We ran r2SCAN molecular dynamics on the recoil ejection of Br from the surface of Br-modified H-Si(111) (originally one H on each top Si, 0.9 Br/nm² in place of H) (1.15 nm² slab at 0 K, outermost Br with 1 bond to substrate Si, launched at 4.775 eV along the outward normal, single run) and found that its magnetic moment from the spin density inside the Br's atomic spheres at a simulation time of 16.19 fs is 0.00 μ_B, its magnetic moment from the spin density inside the Br's atomic spheres at a simulation time of 33.79 fs is 0.00 μ_B, its magnetic moment from the spin density inside the Br's atomic spheres at a simulation time of 55.79 fs is 0.00 μ_B, its magnetic moment from the spin density inside the Br's atomic spheres at a simulation time of 82.19 fs is 0.00 μ_B and its magnetic moment from the spin density inside the Br's atomic spheres at a simulation time of 115.19 fs is 0.40 μ_B.